DFT results

When one adsorbed Rh atom on an W(211) substrate is calculated with transition-state theory on RPBE with PBEsol's prefactor (remark: the same calculation in r2SCAN+rVV10 missed its lab check on barriers), the single-path hopping rate in the second most favorable direction at 25 °C is 1.1e-09 s⁻¹, the single-path hopping rate in the second most favorable direction at 100 °C is 1.9e-05 s⁻¹, the single-path hopping rate in the second most favorable direction at 250 °C is 1.3 s⁻¹ and the single-path hopping rate in the second most favorable direction at 400 °C is 620 s⁻¹.

We ran ωB97M-V//ωB97X-D3(BJ) on the gas-phase dissociation GaCl(NEtMe)⁺ → GaCl + NEtMe⁺ (rearranged) (remark: not checked against measurements; the ion is at best metastable) and found that its fragmentation energy at 0 K is -1.00 eV.

When the reaction O-[C4H12NSi]* + Hf(NMe2)4 → O-Hf(NMe2)3* + [C4H12NSi]NMe2 (Hf(NMe2)4 = tetrakis(dimethylamido)hafnium) at a full inhibitor layer of bis(dimethylamino)dimethylsilane (bound by SiMe2(NMe2)2 + H* → SiC4H12N* + C2H7N; 1.8 per nm²), less one molecule per cell, on amorphous Al2O3 with 7.2 OH per nm² (1.11 nm² cell) is calculated with optB88-vdW//r2SCAN+rVV10 (remark: not checked against measurements; crowded by its periodic images; from a constrained structure, not a true saddle; one patch of a glass that a learned potential made; the slab has a lower form), the energy barrier with respect to the adsorbed state is 1.68 eV.

When an excess Li atom in non-crystalline La2Si2O7 (EF halfway between the valence and conduction band edges) is calculated with r2SCAN meta-GGA (remark: not checked against measurements; a learned potential made the glass), the ground-state charge state is 1 e.

We ran a collision-limit estimate on r2SCAN-D4//PBE0-D3(BJ) with Lindemann falloff on the gas-phase reaction Al(C2H5)2(hfac) → Al(C2H5)(hfac) + C2H5 (hfac: hexafluoroacetylacetonate) (remark: not checked against measurements) and found that its log10 of the upper limit to the rate constant in s⁻¹ at 300 °C in 100 Pa of N2 is 0.9.

When the reaction MoO2Cl2 → MoO2Cl* + Cl* (dissociative adsorption) on bare Ru(0001) (1.01 nm² cell) is calculated with r2SCAN+rVV10 (remark: this method missed its lab check on barriers; no saddle was found; the barrier from the intact adsorbed state is unknown), the energy barrier measured from the start of the path is 0.00 eV.

We ran rev-vdW-DF2 on an antiparallel bilayer of WSe2 in AbA CbC stacking (stacking sequence read from the bottom up, capital letters denote anions) (remark: not checked against measurements) and found that its wavenumber of the rigid-layer shear mode is 10.0 1/cm and its rigid-layer breathing mode frequency is 23.2 1/cm.

When CrB-type HfPt (r²SCAN geometry, a < c < b setting) is calculated with r2SCAN meta-GGA (remark: the lattice has imaginary phonons at 295 K in one or more functionals), the vF (Fermi-surface average) is 5.79 ×10⁵ m/s.

When the reaction N-H* + MoOCl4 → N-MoOCl3* + HCl on AlN(0001) surface terminated by NH2 on three quarters of the top Al and by NH3 on the remaining quarter (slab cell with a surface area of 1.00 nm²) is calculated with r2SCAN+rVV10 (remark: not checked against measurements; other bonds change too; the adsorbed by-product has given its proton to another atom; the polar slab has an unscreened field), the reaction energy to the adsorbed products, relative to the separated reactants is -1.19 eV and the gaseous product desorption energy is 0.51 eV.

We ran CCSD(T)//ωB97X-D3(BJ) on the gas-phase dissociative ionization e⁻ + BH3(SMe2) → BH3 + Me2S⁺ + 2 e⁻ (remark: not checked against measurements) and found that its thermochemical threshold Eth(0 K) is 9.69 eV.

We ran PBE0-D3(BJ)//ωB97X-D3(BJ) on the gas-phase dissociative ionization e⁻ + SiCl2(NH2)2 → SiCl2(NH2) + NH2⁺ + 2 e⁻ (remark: not checked against measurements) and found that its thermochemical threshold Eth(0 K) is 15.65 eV.

We ran binary-encounter-Bethe (BEB) theory on Hartree-Fock orbitals with an ωB97M-V threshold on gaseous Si(SH)4 (name: tetrakis(sulfanyl)silane) (remark: not checked against measurements) and found that its peak total electron-impact ionisation cross-section is 18.3 Å² and its electron energy at the peak of the ionisation cross section is 62 eV.

When V_O near the a-HfO2/a-InGaZn4O7 interface (2.9 Å into the amorphous InGaZn4O7 from interface 2, total charge 0, reaction: the O vacancy + H2 → 2 H on its cations) is calculated with r2SCAN+rVV10 + transition-state theory with a kT/h prefactor (remark: one path at one site in one model; not checked against measurements), the log10 of the reverse-reaction rate per second with zero-point vibrational energy correction, 125 °C is -4.1 and the log10 of the reverse-reaction rate per second with zero-point vibrational energy correction, 400 °C is 3.1.

When an In atom (bonded to 5 O; 3.93 Å from the defect) at interstitial H (charge -1; as H on metal; nearest metals Zn at 1.6 Å, Zn at 1.8 Å, In at 2.7 Å, In at 2.7 Å and Zn at 3.2 Å) in amorphous InGaZnO4 is calculated with HSE06 on r2SCAN geometries (remark: such values missed their lab check, which had only other elements; a learned potential made the glass; usually not the lowest form at this charge; includes a lasting rearrangement of the glass), the QCC C_Q for In-115 is -138 MHz.

We ran optB88-vdW//r2SCAN+rVV10 on a full inhibitor layer of methoxytrimethylsilane (bound by SiMe3(OMe) → SiC4H11O* + ½ H2) on bare TiN(100) surface (in-plane cell area 1.78 nm², areal density of 2.2 molecules/nm²) (remark: r2SCAN+rVV10 missed its lab check on layers' densities and losses; its electronic state is in doubt; this layer may not form) and found that its average energy change of the reaction per molecule is -0.94 eV and its reaction energy of re-inserting the least stable molecule into the layer is -1.09 eV.

When Re on Ga's site in zinc-blende GaAs (space group F-43m) (net spin 1 μB at charge +1 and 0 μB at charge 0) is calculated with r2SCAN + one-dimensional multiphonon theory with HSE06 coupling (remark: from an extrapolated curve; other routes probably dominate; such values missed their lab check badly, and real capture can be far faster), the hole capture cross section by direct multiphonon emission at 300 K for the defect in charge state 0 is 9.7e-18 cm².

When a coherent rutile TiO2/SnO2 multilayer with periodic (100) stacking (3/3 cation-plane sequence, zero-stress P2 structure, undistorted rutile reference frame) is calculated with r2SCAN+rVV10 (remark: not checked against measurements; undoped rutile TiO2 comes out much too soft), the polar displacement parallel to a averaged over titanium sites is 0.000 Å, the b component of the average Ti polar displacement is 0.000 Å and the mean polar off-centring of titanium along the c axis is 0.152 Å.

When the removal of one surface atom as HfF4(g) on HF-dosed m-HfO2(-111), initially clean, at an uptake of 5.3 HF nm⁻² (A = 1.31 nm² per surface cell) is calculated with HSE06//r2SCAN+rVV10 (remark: not checked against measurements; a rebuilt layer, which a real surface needn't reach; an upper bound), the energy required for removal at the least strongly held site found, any ligands being taken from the surface is 6.02 eV.

When an isolated slab with 6 metal-atom layers built from bulk P42/nmc Hf0.5Zr0.5O2 in the (110) orientation (indices in the a, b, c = 3.6, 3.6, 5.2 Å setting, Hf/Zr alternating plane by plane, after adsorption of 2 H2O per side per 26 Å² cell) is calculated with one-shot HSE06 on r2SCAN+rVV10 orbitals and geometries (remark: this method missed its lab check; it may have no barrier to the lower form; sensitive to the arrangement of H; only metastable; the k-mesh can miss a band edge), the E_vac − E_VBM(bulk) averaged over both surfaces is 6.75 eV.

When an O vacancy in amorphous In-Ga-Zn oxide (In:Ga:Zn = 1:2:1) is calculated with HSE06 (relaxed in HSE06) + transition-state theory with r2SCAN prefactors (remark: a learned potential made the glass; not checked against measurements), the standard deviation across samples of the Arrhenius activation energy of defect diffusion, charge state +2, 100 to 400 °C is 0.24 eV.

We ran r2SCAN+rVV10 on Co at the coincidence interface of Ru(0001) with two sheets of graphene (most stable site, one solute atom per 0.82 nm², matched at 13:16 surface cells, rotated by 13.9°, graphene strained by -1% and -1%) (remark: an idealized interface, with no sites tried inside the graphene) and found that its solute-to-nearest-Ru distance for the Co solute is 2.50 Å, its solute-to-nearest-C distance for the Co solute is 3.03 Å, its Bader charge of the Co solute is 0.24 e, its magnetic moment of the Co solute (Hirshfeld) is 1.82 Bohr magnetons and its cobalt solute atomic volume from Voronoi analysis is 14.4 Å³.

We ran r2SCAN on r2SCAN+rVV10 geometries on an N atom (bonded to 2 C and Zr; one of 2 alike) of intact adsorbed ZrCp(NMe2)3 on amorphous Si3N4 with areal densities of 4.3 × 10¹⁴ NH2/cm² and 4.3 × 10¹⁴ NH/cm² (coverage 0.86 × 10¹⁴ cm⁻²) (remark: one small patch, and a learned potential made the glass; the surface is metastable, as it has a lower form; partly dissociated, with a bond stretched by over 18%; a bond of the surface opens) and found that its initial-state Bader charge of N (no core hole) is -1.26 e, its net Bader charge of the core-ionized nitrogen atom, core-hole charge included is -1.21 e, its number of electrons gained by the adsorbate on core-hole formation from Bader analysis, which overestimates the charge transfer is 0.12 and its full span of initial-state N 1s XPS shifts within the set of like atoms (highest − lowest) is 0.15 eV.

We ran HSE06 on r2SCAN geometries on the O atom (of those within 4 Å) whose 1s level changes most at an O vacancy holding two H (charge 0) in amorphous InGaZnO_x (In/Ga/Zn molar ratio 1/3/6) (remark: such values missed their lab check; a learned potential made the glass; some sites include a lasting rearrangement of the glass) and found that its ¹⁷O C_Q magnitude (mean of 4 sites) is 3.45 MHz, its min abs(C_Q) of ¹⁷O over 4 sites is 2.50 MHz, its largest absolute ¹⁷O NQCC (C_Q) of 4 oxygen sites is 4.63 MHz and its site-to-site variation in the absolute ¹⁷O quadrupole coupling constant C_Q (1σ, 4 sites) is 0.90 MHz.

We ran r2SCAN+rVV10 on Cu_4/Si(100)-(2×1) with each dimer capped by one NH2 and one H, all NH2 groups lying along one side of the row (adsorbed without reacting with the surface) (remark: this method missed its lab check; may include a change of the surface itself; an atom lies within the surface; rests on an intact structure that is metastable against reacting with the surface) and found that its energy of the heaped or upright form less the flat-lying form is -0.05 eV.

When an In atom (bonded to 6 O; 3.87 Å from the defect) at an O vacancy holding one H (charge +1; as H on metal; the missing O was bonded to 1 In and 3 Zn; nearest metals Zn at 1.6 Å, Zn at 2.3 Å, In at 2.3 Å, Zn at 2.9 Å and Zn at 3.6 Å) in non-crystalline In-Zn oxide of metal composition In:Zn = 1:2 is calculated with r2SCAN meta-GGA (remark: not checked against measurements; a learned potential made the glass; includes a lasting rearrangement of the glass; without the cell's charged background, about 0.2 eV higher per unit of positive charge; with the core hole its sign may differ), the initial-state indium 1s core-electron binding energy minus its mean value in the film without defects is -0.09 eV and the initial-state contribution to the In 1s binding energy shift, referenced to the same atom with no defect present is -0.09 eV.

We ran r2SCAN meta-GGA on a single Zn impurity in porous organosilicate glass (SiCOH) with methyl groups numbering two-thirds of the Si atoms (defect charge 0, energetically preferred site of each cell, arithmetic mean over cells) (remark: the glass is a bond-switching model) and found that its electrons lost by Zn according to Bader charge analysis is 0.05 e and its net spin moment is 0 Bohr magnetons.

When an In atom (with a share of the trapped electrons; neighbours O at 2.10, 2.19, 2.22 and 2.34 Å; nearest metal In at 2.81 Å; 3.29 Å from the defect) at interstitial H (charge -1; as a hydroxyl; nearest metals In at 2.6 Å, In at 2.7 Å, In at 3.0 Å, In at 3.0 Å and In at 3.1 Å) in amorphous In-Ga-Zn oxide (In:Ga:Zn = 3:1:2) is calculated with r2SCAN meta-GGA (remark: not checked against measurements; a learned potential made the glass; the structure isn't a minimum in HSE06; it may ionize in a larger cell; metals trap two of the electrons, and in HSE06 such forms are almost never as stable as charge +1; includes a lasting rearrangement of the glass; without the cell's charged background, about 0.2 eV higher per unit of positive charge; with the core hole its sign may differ), the initial-state indium 1s core-electron binding energy minus its mean value in the film without defects is -0.07 eV and the initial-state contribution to the In 1s binding energy shift, referenced to the same atom with no defect present is 0.26 eV.

We ran RPBE on fcc Ir Σ3 (33-1)/(1 1 13) [1-10] asymmetric tilt grain boundary (remark: the same calculation in r2SCAN missed its lab check) and found that its grain-boundary energy, γGB is 1.203 J m-2.

When interstitially incorporated hydrogen at the (10-10)-plane IDB* between inversion domains in InN (indium nitride) (space group P63mc) (defect charge of +1) is calculated with HSE06 on r2SCAN geometries (remark: not checked against measurements), the segregation energy at the lowest-energy site in the fault (negative = bound) is -0.420 eV.

We ran HSE06 ΔSCF on r2SCAN geometries on an O atom (of a hydroxyl; neighbours Ga at 1.86 Å (which has 4 O), Ga at 1.87 Å (4 O); H at 1.046 Å; 1.05 Å from the defect) at interstitial H (charge -1; as a hydroxyl; nearest metals Ga at 2.4 Å, Ga at 2.4 Å, In at 2.6 Å, In at 2.6 Å and Ga at 3.0 Å) in amorphous In-Ga-Zn oxide (In:Ga:Zn = 1:3:2) (remark: a learned potential made the glass; it may ionize in a larger cell; metals trap two of the electrons, and in HSE06 such forms are almost never as stable as charge +1; without the cell's charged background, about 0.2 eV higher per unit of positive charge) and found that its ΔEB(O 1s) with respect to the pristine-film O average is 1.29 eV.

We ran RPBE on rescaled r2SCAN geometries on a freestanding 2.28 nm (001) film of TaP (tantalum phosphide) (space group I41md) (thickness: 16 atomic layers, surfaces: nonequivalent, top termination: Ta, temperature: 300 K, current direction: less conductive in-plane <100>) (remark: not checked against measurements; functionals differ widely on its moments) and found that its ballistic conductance per unit width for a Fermi level shift of -0.2 eV is 10.5 G₀/nm, its ballistic conductance per unit width for a Fermi level shift of -0.1 eV is 9.60 G₀/nm, its ballistic conductance per unit width for a Fermi level shift of +0.1 eV is 6.61 G₀/nm and its ballistic conductance per unit width for a Fermi level shift of +0.2 eV is 5.02 G₀/nm.

We ran RPBE on rescaled r2SCAN geometries on a pair of substitutional molybdenum (replacing copper) and interstitial carbon atoms in Cu (copper) (space group Fm-3m) (108-atom host supercell) (remark: not checked against measurements) and found that its binding energy Eb in the most energetically favorable arrangement identified (positive values indicate attraction) is 1.344 eV.